DFT results

At the PBEsol level, YInSe2 (yttrium indium selenide) [No. 160] shows an elastic modulus C44 of 20.07 GPa, a Poisson's ratio from the Hill-averaged bulk and shear moduli of 0.282, a polycrystalline longitudinal sound velocity of 3.559 km/s, a polycrystalline transverse sound velocity of 1.962 km/s and a Debye temperature derived from elastic moduli of 216.1 K.
According to MACE-MPA-0 (machine-learned potential), MgCdZnSe3 [P63mc] has an elastic modulus C44 of 14.77 GPa, a Poisson's ratio from the Hill-averaged bulk and shear moduli of 0.330, a polycrystalline longitudinal sound velocity of 3.921 km/s, a polycrystalline transverse sound velocity of 1.977 km/s and a Debye temperature derived from elastic moduli of 219.8 K.
At the r²SCAN level, AgIn2BiTe2 [I-4m2] shows an elastic modulus C44 of 19.74 GPa, a Poisson's ratio from the Hill-averaged bulk and shear moduli of 0.333, a polycrystalline longitudinal sound velocity of 3.074 km/s, a polycrystalline transverse sound velocity of 1.538 km/s and a Debye temperature derived from elastic moduli of 156.1 K.
At the PET-MAD-S 1.6 (machine-learned potential) level, intermetallic Ca4Zn3Sn [No. 166] shows an elastic modulus C44 of 20.99 GPa, a Poisson's ratio from the Hill-averaged bulk and shear moduli of 0.230, a polycrystalline longitudinal sound velocity of 4.129 km/s, a polycrystalline transverse sound velocity of 2.446 km/s and a Debye temperature derived from elastic moduli of 274.0 K.
At the r²SCAN level, L12 triiron aluminide shows an elastic modulus C44 of 139.1 GPa, a max. atomic spin moment ms of 2.570 μ_B and a Poisson's ratio from the Hill-averaged bulk and shear moduli of 0.376. Measurements on Fe3Al (Fm-3m) find an ordered moment of 2.14 μB (for Fe, Fe I site).
According to PET-OMat-S (machine-learned potential), ordered CdSe0.8Te0.2 [No. 82] has an elastic modulus C44 of 21.28 GPa, a Poisson's ratio from the Hill-averaged bulk and shear moduli of 0.339, a polycrystalline longitudinal sound velocity of 3.393 km/s, a polycrystalline transverse sound velocity of 1.674 km/s and a Debye temperature derived from elastic moduli of 177.9 K.
At the PET-MAD-S 1.6 (machine-learned potential) level, intermetallic RhPdBi4 [No. 123] shows an elastic modulus C44 of 7.93 GPa, a Poisson's ratio from the Hill-averaged bulk and shear moduli of 0.404, a polycrystalline longitudinal sound velocity of 2.984 km/s, a polycrystalline transverse sound velocity of 1.197 km/s and a Debye temperature derived from elastic moduli of 136.1 K.
According to SevenNet-0 (machine-learned potential), BaSbO3 [R-3] has an elastic modulus C44 of 54.32 GPa, a Γ-point frequency of the computational cell's topmost phonon branch of 417.3 1/cm, a Poisson's ratio from the Hill-averaged bulk and shear moduli of 0.329, a polycrystalline longitudinal sound velocity of 5.470 km/s, a polycrystalline transverse sound velocity of 2.763 km/s and a Debye temperature derived from elastic moduli of 368.2 K.
At the PET-OMat-S (machine-learned potential) level, intermetallic Ti3Ta2Ru4Co [No. 99] shows an elastic modulus C44 of 75.95 GPa, a Poisson's ratio from the Hill-averaged bulk and shear moduli of 0.340, a polycrystalline longitudinal sound velocity of 5.332 km/s, a polycrystalline transverse sound velocity of 2.628 km/s and a Debye temperature derived from elastic moduli of 357.1 K.
At the SevenNet-0 (machine-learned potential) level, intermetallic Ta3WMo2 [No. 123] shows an elastic modulus C44 of 38.90 GPa, a Poisson's ratio from the Hill-averaged bulk and shear moduli of 0.417, a polycrystalline longitudinal sound velocity of 4.438 km/s, a polycrystalline transverse sound velocity of 1.674 km/s and a Debye temperature derived from elastic moduli of 219.9 K.
According to PET-OMat-S (machine-learned potential), LaFeAl2O6 (lanthanum iron aluminum oxide) [No. 146] (remark: not the ground state) has an elastic modulus C44 of 82.16 GPa and a Poisson's ratio from the Hill-averaged bulk and shear moduli of 0.260.
According to PET-OMat-S (machine-learned potential), CoPdSb2 (cobalt palladium antimonide) [No. 164] has an elastic modulus C44 of 53.52 GPa, a Poisson's ratio from the Hill-averaged bulk and shear moduli of 0.336, a polycrystalline longitudinal sound velocity of 4.371 km/s, a polycrystalline transverse sound velocity of 2.175 km/s and a Debye temperature derived from elastic moduli of 272.9 K.